Task: estimate the AM05 result for the point defect Si_{C} (site 1 of 2) in rhombohedral Hf8C4N [R-3m, No. 166] (on 1 of 8 sublattice sites) (remark: doubtful: it includes the strain energy of another functional's geometry).
Answer: substitution energy 2.6 eV

Task: estimate the DFT (PBEsol) result for the point defect Si_{C} (next to 6 Ti) in rhombohedral Zr2WTi2C5 [R-3m, No. 166] (on 1 of 20 sublattice sites).
Answer: substitution energy 2.4 eV

Q: What does r2SCAN meta-GGA give for the point defect Br_{O} (4-fold site) in orthorhombic zinc orthovanadate [Cmce, No. 64] (on 1 of 16 sublattice sites)?
A: The substitution energy is 3.6 eV.

Q: What does DFT (PBEsol) give for Ni substituting for Cu in Cu2CrGaO4 [C2/m] (1 in 8)?
A: The substitution energy is 0.7 eV.

Task: estimate the DFT (PBEsol) result for the point defect Mn_{Ta} (site 2 of 3) in tetragonal Ta5Rh [P4/mmm, No. 123] (on 1 of 20 sublattice sites).
Answer: substitution energy 0.7 eV

Q: What does DFT-LDA give for the point defect In_{Cd} (site 2 of 2) in tetragonal Mg3Cd3Zn2Se8 [P-4, No. 81] (on 1 of 6 sublattice sites) (remark: doubtful: it includes the strain energy of another functional's geometry)?
A: The substitution energy is 0.8 eV.

Q: What does MACE-MPA-0 (machine-learned potential) give for the point defect Cd_{Zn} (site 4 of 7) in monoclinic Zn7S4Se3 [Cm, No. 8] (on 1 of 14 sublattice sites)?
A: The substitution energy is 0.5 eV.

Q: What does r2SCAN meta-GGA give for the point defect Se_{Bi} in hexagonal K4Na2AsBi [P-6m2, No. 187] (on 1 of 4 sublattice sites)?
A: The substitution energy is -1.0 eV.

Q: What does r2SCAN meta-GGA give for the point defect Pt_{Pd} (site 1 of 4) in tetragonal LaHf2Pd9 [P4/mmm, No. 123] (on 1 of 18 sublattice sites)?
A: The substitution energy is -0.2 eV.

Task: estimate the MACE-MPA-0 (machine-learned potential) result for the point defect Rh_{Si} in CaF2-type cobalt disilicide (on 1 of 16 sublattice sites).
Answer: substitution energy 0.7 eV

Q: What does DFT (PBEsol) give for the point defect Si_{Al} (10-fold site) in tetragonal NiAl5 [I4/mcm, No. 140] (on 1 of 40 sublattice sites)?
A: The substitution energy is 0.3 eV.

Task: estimate the BEEF-vdW result for the point defect Mg_{Cu} in cubic copper nitride (on 1 of 24 sublattice sites) (remark: doubtful: it includes the strain energy of another functional's geometry).
Answer: substitution energy -0.4 eV

Task: estimate the DFT (PBEsol) result for the point defect O_{N} in tetragonal GaAlNP [P-4m2, No. 115] (on 1 of 8 sublattice sites).
Answer: substitution energy -1.9 eV

Q: What does WC give for the point defect Bi_{Mg} in orthorhombic magnesium fluoride [Pbcn, No. 60] (on 1 of 8 sublattice sites) (remark: doubtful: it includes the strain energy of another functional's geometry)?
A: The substitution energy is 6.9 eV.

Task: estimate the DFT (PBEsol) result for the point defect Zn_{Hg} in stannite Cu2HgSiTe4 [I-42m, No. 121] (on 1 of 5 sublattice sites).
Answer: substitution energy -0.4 eV

Q: What does DFT (PBEsol) give for the point defect La_{Y} (next to 8 Mg and 6 Y) in tetragonal SrMg5Y4 [P4/mmm, No. 123] (on 1 of 16 sublattice sites)?
A: The substitution energy is 0.1 eV.

Q: What does r2SCAN meta-GGA give for the point defect Pb_{Al} in monoclinic Y3Zn9Al2 [C2/m, No. 12] (on 1 of 4 sublattice sites)?
A: The substitution energy is 0.7 eV.

Task: estimate the BEEF-vdW result for Ir substituting for Pd in Pd2In3 [P-3m1] (1 in 12) (remark: doubtful: it includes the strain energy of another functional's geometry).
Answer: substitution energy 0.6 eV

Q: What does PET-OMat-S (machine-learned potential) give for the point defect Pb_{Pd} in monoclinic PdTe5 [P2/m, No. 10] (on 1 of 4 sublattice sites)?
A: The substitution energy is 0.8 eV.

Q: What does optB88-vdW give for Ge substituting for Ga in AgGaSTe [Cc] (1 in 8) (remark: doubtful: it includes the strain energy of another functional's geometry)?
A: The substitution energy is 1.4 eV.

Q: What does MS-B86bl give for the point defect Li_{Cu} in tetragonal Ru2NiCu [P4/mmm, No. 123] (on 1 of 9 sublattice sites) (remark: doubtful: it includes the strain energy of another functional's geometry)?
A: The substitution energy is 0.1 eV.

Task: estimate the DFT-LDA result for the point defect Cd_{Al} (site 6 of 7) in monoclinic Al7P5As2 [Cm, No. 8] (on 1 of 21 sublattice sites) (remark: doubtful: it includes the strain energy of another functional's geometry).
Answer: substitution energy 2.1 eV

Q: What does DFT (PBEsol) give for the point defect Te_{Se} in cubic Mg3ZnSe4 [P-43m, No. 215] (on 1 of 16 sublattice sites)?
A: The substitution energy is 0.8 eV.

Task: estimate the r2SCAN meta-GGA result for the point defect Sb_{Sn} in monoclinic SnGe11 [Cm, No. 8] (on 1 of 4 sublattice sites).
Answer: substitution energy 0.6 eV